r²SCAN predicts that Pt2TaAl (P4/mmm, tetragonal) has a worst-axis resistivity scaling figure of merit ρ_0 × λ of 11.7 ×10⁻¹⁶ Ω m².